amorphous In-Ga-Zn oxide (In:Ga:Zn = 1:4:1), Ga atom (neighbours O at 1.77, 1.87 and 1.90 Å; H at 1.74 Å; nearest metal Ga at 3.15 Å; 1.74 Å from the defect) at an O vacancy holding one H (charge +1; as H on metal; the missing O was bonded to 1 In and 2 Ga; nearest metals Ga at 1.8 Å, Ga at 1.9 Å, In at 2.4 Å, Ga at 3.2 Å and Ga at 3.5 Å) | r²SCAN (remark: such values missed their lab check; a learned potential made the glass) | C_Q(⁷¹Ga) -24.8 MHz | electric field gradient asymmetry parameter 0.79
α-bismuth triselenide, Sr replacing Bi | r2SCAN+rVV10 with HSE06 band edges (remark: this method missed its lab check) | highest stable defect charge state 0.00 e | lowest stable charge state -1 e
reaction MoO2(acac)2* → MoO(acac)2* + O* on Mo(321) precovered with 5.4 CH3 per nm², 1.67 nm² cell, acac: acetylacetonate | rev-vdW-DF2 (remark: this method missed its lab check on clean surfaces' barriers; the barrier may be far too high, as the path may not begin at the reactant's lowest pose; the layer rearranges into a higher form than its reference, and a lower one may exist; the search may have missed a lower arrangement of the layer) | transition-state energy referenced to the vapor-phase reactant -3.24 eV
an uncharged 180° domain wall in an SnS-type monolayer of SnGeTe2 (Ge and Te above, Sn and Te below), started between two rows, two walls per 10 cells | r2SCAN+rVV10 (remark: not checked against measurements; the wall may be at a saddle, and functionals differ widely) | domain wall formation energy (< 0 when stripe domains are lower in energy) 63.52 meV/Å | wDW from the steepest inter-row gradient 5.5 Å | peak polar displacement between the walls normalised to that of the uniformly polarised layer 0.99
low-density a-InGaZnO₄ (ρ = 4.75 g/cm³), O atom (of those within 4 Å) whose 1s level changes most at an O vacancy (charge +2) | r2SCAN with a full core hole (remark: such values missed their lab check; a learned potential made the glass; some sites aren't minima in HSE06; some sites include a lasting rearrangement of the glass) | 1σ width of the distribution of O K-edge absorption centroid shifts over 36 sites 0.22 eV | ⟨ΔE_centroid⟩ (O K-edge XAS, same atom with defect minus without, mean over the 3 sites bonded to 2 Ga and 1 Zn) 0.01 eV | ⟨ΔE_centroid⟩ (O K-edge XAS, same atom with defect minus without, mean over the 5 sites bonded to 2 In and 1 Ga) 0.01 eV | ⟨ΔE_centroid⟩ (O K-edge XAS, same atom with defect minus without, mean over the 3 sites bonded to 3 In and 1 Zn) -0.25 eV | ⟨ΔE_centroid⟩ (O K-edge XAS, same atom with defect minus without, mean over the 6 sites bonded to 1 In and 2 Ga) -0.12 eV | centroid shift of the O K-edge X-ray absorption, same atom with versus without the defect, mean over 5 sites bonded to 1 In, 1 Ga and 1 Zn -0.08 eV
lone In adatom on an octahedrally coordinated (1T) PtSe₂ monolayer, unreacted with the surface | HSE06+D3(BJ)//r2SCAN+rVV10 (remark: the same calculation in r2SCAN+rVV10 missed its lab check) | atomic binding energy to the surface, referenced to the atom in vacuum (positive if bound) 1.83 eV
cobalt metal (P6₃/mmc, no. 194), under a constant hydrostatic pressure of 8 GPa, in tension along [0001], other stresses relaxed, stress and strain counted from the hydrostatic state | GGA-PBEsol | total magnetization per 2-atom cell under 0% tensile strain 3.1 Bohr magnetons | total magnetization per 2-atom cell under 1% tensile strain 3.11 Bohr magnetons | total magnetization per 2-atom cell under 2.5% tensile strain 3.14 Bohr magnetons | total magnetization per 2-atom cell under 5% tensile strain 3.18 Bohr magnetons | total magnetization per 2-atom cell under 7.5% tensile strain 3.22 Bohr magnetons | total magnetization per 2-atom cell under 10% tensile strain 3.25 Bohr magnetons
4H-SiC (P63mc), Cl on C's site next to N on C's site, 4H polytype, charge +1, spin 1/2, on the hexagonal site of C and the hexagonal site of C, about C1 symmetry, nucleus: Cl with 3 Si at 2.21 to 2.43 Å, part of the defect, 2.43 Å from the atom with the most spin | r2SCAN on HSE06 geometries | ³⁵Cl quadrupole coupling constant 21.6 MHz | ∫(ρ↑ − ρ↓) dV over the atom's Voronoi cell 0.019 electrons
pseudomorphic Al₀.₂₅Ga₀.₇₅N layer on a GaN(0001) substrate, Ga atom (bonded to 3 N at 1.88 Å; 2.0 Å from the defect's centre; 6.0 Å into the GaN from the interface at the N face (000-1) of GaN) at interstitial H (charge +1; 5.0 Å into the GaN from the interface at the Ga face (0001) of GaN) in a stack | r2SCAN ΔSCF on HSE06 geometries (remark: atoms' shifts narrowly missed their lab check; one small model of the interface; the alloy is an ordered stand-in) | Ga 2p binding energy shift referenced to the average in the interior of defect-free GaN 1.10 eV
uncoated ZrN(100) substrate, ordered monolayer of the phosphonic acid C12H27O3P (R-PO(OH)2 → RPO3H* + ½ H2, R = dodecyl), 4.77 molecules per nm², 1 per cell | optB88-vdW on rev-vdW-DF2 geometries (remark: not checked against measurements; noisy by about 0.05 eV) | work function of the surface without the monolayer 2.71 eV
Langmuir–Hinshelwood step TaBr₅* + H* → TaBr₄* + HBr* on H-precovered (17.2 H per nm²), Al-terminated Al₃Ta(110), 1.4 nm² cell | RPBE//rev-vdW-DF2 (remark: the surface itself rearranges; the layer rearranges into a higher form than its reference, and a lower one may exist; it may split as it lands; the barrier may be too high, as the path starts above the reactants' lowest state; close to its periodic image, so may depend on the cell's size; the search may have missed a lower arrangement of the layer; may include a further rebuilding of the surface; the path's real top is probably higher; only an estimate, as no saddle converged) | activation barrier with respect to the separately adsorbed reactants 3.61 eV
In₂O₃ (amorphous), In atom (bonded to 6 O; 3.44 Å from the defect) at an O vacancy holding two H (charge 0; as two H on metals; the missing O was bonded to 4 In; nearest metals In at 2.1 Å, In at 2.2 Å, In at 2.4 Å, In at 2.9 Å and In at 3.9 Å) | LAK on r2SCAN geometries (remark: such values missed their lab check, which had only other elements; a learned potential made the glass) | ¹¹⁵In quadrupole coupling C_Q (eQV_zz/h) 104 MHz
additional strontium atom in an amorphous SiBCN matrix containing 8% hydrogen, charge +2, Fermi level at mid-gap, mean over cells' lowest sites | DD-PBE0 on r2SCAN geometries (remark: not checked against measurements; the glass is a bond-switching model; the guest binds to a flaw of the glass in some cells; the glass settled further in some cells) | solution energy (atomic Sr reference) -3.54 eV
O₃ on an otherwise clean Re(0001) surface, coverage 0.95 per nm², intact | r2SCAN+rVV10 (remark: at best metastable, as a reacted form is lower in r2SCAN+rVV10) | shortest adsorbate–surface O–Re distance 1.92 Å | largest Δd(O-O) on adsorption 0.172 Å
transition state 3 of OH⁻/N(CH₃)₄⁺ attack on the Si-Ge bond of the SiGe model cluster SiH(GeH₃)(OH)-GeH₃ in water, 3 further explicit waters, etchant at 1 mol/L, its parts already together, associative path; at this point: H transfer | B3LYP-D4/C-PCM | Si–Ge(leaving group) distance 4.133 Å | magnitude of the imaginary frequency ν‡ 1419 cm-1
c-elemental silicon, defect pair of N in an interstitial position and O in an interstitial position, net spin 0 μB at charge +1 and 1 μB at charge 0 | HSE06 + one-dimensional multiphonon theory (remark: one charge is never the lowest (negative U); one vibration describes it poorly; such values missed their lab check badly, and real capture can be far faster) | direct non-radiative multiphonon capture cross-section for holes at 300 K, defect initially in charge state 0 3.5e-18 cm² | direct non-radiative multiphonon capture cross-section for holes at 150 K, defect initially in charge state 0 5.6e-19 cm² | direct non-radiative multiphonon capture cross-section for holes at 450 K, defect initially in charge state 0 1.4e-17 cm² | nonradiative hole capture coefficient at 300 K, direct multiphonon emission, for a centre initially in charge state 0 5.5e-11 cm³/s | local Arrhenius activation energy of the cross-section for capturing a hole at charge 0, near 300 K 0.08 eV
(001)-oriented monoclinic HfO₂ on amorphous SiO₂, O atom (bonded to 2 Si at 1.63 to 1.98 Å and 1 Hf at 2.16 Å; 2.5 Å from the defect's centre; 0.7 Å into the amorphous SiO2 from the interface) at interstitial H (charge -1; 3.1 Å into the amorphous SiO2 from the interface) in a stack | HSE06 ΔSCF (remark: atoms' shifts narrowly missed their lab check; one small model of the interface) | O 1s CLS vs. the same atom with the defect absent 0.45 eV
non-crystalline In–Ga–Zn oxide with [In]:[Ga]:[Zn] = 4:1:1, Ga atom (bonded to 4 O; 3.01 Å from the defect) at an O vacancy holding one H (charge +1; as H on metal; the missing O was bonded to 4 In; nearest metals In at 2.1 Å, In at 2.3 Å, In at 2.5 Å, In at 2.6 Å and Ga at 3.3 Å) | HSE06 on r2SCAN geometries (remark: such values missed their lab check; a learned potential made the glass) | C_Q(⁷¹Ga) 13.8 MHz
vapor-phase conversion of Ti(CH₃)Cl₃ to Ti((CH₃)₃CNH)(CH₃)Cl₂ by protonolysis with (CH₃)₃CNH₂ (byproduct HCl) | PW6B95-D3(BJ)//ωB97X-D3(BJ) (remark: the same calculation in ωB97M-V missed its lab check on transition metals' reaction enthalpies) | enthalpy of reaction at 298 K 56.1 kJ mol⁻¹
Ta₂AlC (P6₃/mmc, no. 194), Inᵢ migration | r²SCAN | In magnetic moment in the lowest-energy configuration 0 Bohr magnetons | ΔV_rel (ground state) 17.3 Å^3 | d_min(In-Ta) in the lowest-energy configuration 2.88 Å | d_min(In-Al) in the lowest-energy configuration 3.05 Å
(111) face of TiN with NH filling all positions of the missing next nitrogen layer, O atom (bonded to Ru, and to Ti of the surface; one of 2 alike) of intact adsorbed RuO4, coverage 1.08 per nm² | PBEsol ΔSCF on r2SCAN+rVV10 geometries (remark: its lab check passed, but had no case like this; an idealized termination; a bond of the surface opens) | BE(O 1s) relative to the Fermi edge with single-line experimental calibration 529.86 eV
Al₃Ir (P6₃/mmc, no. 194), unsupported 1.94-nm-thick nanosheet with (10-10) faces, made, 16 atomic layers, both faces Al-terminated | r²SCAN (remark: this method missed its lab check on elements' work functions; partly reconstructed from the ideal cut) | WF 4.33 eV
4-layer InSe with stacking sequence AbbA-BccB-CaaC-BccB, sites lettered from the bottom, anions in capitals | optB86b-vdW (remark: not checked against measurements; sensitive to the choice of valence shells) | interlayer binding energy per unit area per interface 18.84 meV/Å^2
aqueous reaction H10F2N4Si4 (SMILES F[Si]1(F)N[SiH2]N[SiH2]N[SiH2]N1) + H2O → SiF2(OH)(NHSiH2NHSiH2NHSiH2NH2), undissociated molecules at 1 mol/L in pure water, no explicit solvent | r2SCAN-D4/SMD//B3LYP-D4 (remark: checked against only a few measurements) | Gibbs free energy of reaction at 25 °C -28.4 kJ mol⁻¹
rutile germanium oxide (P4₂/mnm, no. 136), Bi replacing Ge | DD-RSH-CAM | nearest-neighbour Bi–O distance, charge state +1 2.02 Å | Δr(Bi) from the lattice site, q = +1 0.00 Å | nearest-neighbour Bi–O distance, charge state 0 2.11 Å | Δr(Bi) from the lattice site, q = 0 0.00 Å | nearest-neighbour Bi–O distance, charge state -1 2.18 Å | Δr(Bi) from the lattice site, q = -1 0.13 Å
(101) surface of α-cristobalite SiO₂ with 4.9 Q³ silanols/nm², band of the O-H stretch of weakly hydrogen-bonded OH bonded to Si (the lower in wavenumber of 2 such; one mode per cell) at the reacting site before the step O-H* + HfCp(NMe2)3 → O-Hf(NMe2)3* + CpH, 1.6 nm² cell | GGA-PBEsol (remark: not checked against measurements; rough, from few k-points) | IR intensity per cell summed over both in-plane directions 540 km/mol
reaction Al(CH3CH(CH2)CH3)2* → Al(CH3CH(CH2)CH3)* + CH3CH(CH2)CH3* on Al/Cu-terminated η2-CuAl(001) (axes b < c < a) | harmonic transition-state theory on r2SCAN+rVV10//rev-vdW-DF2 (remark: the same calculation in rev-vdW-DF2 missed its lab check on barriers) | log₁₀ of the forward rate constant kf (s⁻¹) at 200 °C 9.1 | log₁₀ of the forward rate constant kf (s⁻¹) at 300 °C 9.7 | log₁₀ of the forward rate constant kf (s⁻¹) at 400 °C 10.2 | log10 of the reverse rate coefficient in s⁻¹ per surface site at 300 °C, for unit coverages of the reacting species 8.9
non-crystalline In–Ga–Zn oxide with [In]:[Ga]:[Zn] = 1:1:4, O atom (bonded to 1 Ga and 2 Zn; 3.24 Å from the defect) at interstitial H (charge +1; as a hydroxyl; nearest metals Zn at 2.4 Å, In at 2.5 Å, Zn at 2.5 Å, In at 2.6 Å and Zn at 2.7 Å) | r²SCAN (remark: such values missed their lab check; a learned potential made the glass; includes a lasting rearrangement of the glass) | ¹⁷O QCC (C_Q) 4.74 MHz | electric field gradient asymmetry parameter 0.67
hafnium zirconate (Pc, no. 7), defect pair of F replacing O and La replacing Zr, polar orthorhombic phase, Hf and Zr in alternate (001) planes, charge +1, spin 1/2, on the O site with 2 Hf and 1 Zr at a mean 2.11 Å, about C1 symmetry, nucleus: O with 2 Zr at 2.03 to 2.18 Å and 1 Hf at 2.14 Å, 4.55 Å from the atom with the most spin | HSE (remark: a lower, rearranged state exists) | ¹⁷O A_iso -2.39 MHz | ¹⁷O dipolar hyperfine coupling T (A∥ = a_iso + 2T) -2.97 MHz | ¹⁷O CQ 1.38 MHz | asymmetry parameter η 0.86 | ∫(ρ↑ − ρ↓) dV over the atom's Voronoi cell 0.016 electrons | p contribution to the site's PAW-sphere spin magnetisation 0.014 electrons
amorphous In-Ga oxide (In:Ga = 1:5), Ga atom (bonded to 5 O at 1.86 to 2.02 Å) (the highest in coupling of 3 such), defect-free, quenched sample 7 | r2SCAN with semicore states (remark: such values missed their lab check; a learned potential made the glass) | C_Q(⁷¹Ga) 15.0 MHz
beta-trisilicon tetranitride, defect pair of Ge replacing Si and a missing N atom, in its lowest form at each charge | HSE (remark: the supercell may bias an open shell's anisotropy; not checked against measurements) | minimum principal component of the elastic dipole tensor for q = 0 (positive = expansive) -6.2 eV | intermediate principal elastic dipole component, charge 0 (sign convention: positive = expansive) 1.7 eV | largest principal value of the elastic dipole tensor in charge state 0 (positive for lattice expansion) 9.8 eV
OH-terminated m-HfO₂(-111) (terminal OH: 2.3 nm⁻², bridging OH: 2.3 nm⁻²), surface O atom (bonded to 2 H and Hf; donating 2 H bonds to I; 0.1 Å above the adsorbate-free surface's top heavy atom) beside reacted SiI4 (split into I3Si (on Hf and O) and I (on Hf)), coverage 0.76 per nm² | PBEsol ΔSCF on r2SCAN+rVV10 geometries (remark: its lab check passed, but had no case like this; other products may be lower) | BE(O 1s) relative to E_vac of the surface prior to adsorption (single-line experimental calibration) 538.29 eV | O 1s relative binding energy (substrate line set to zero) 2.94 eV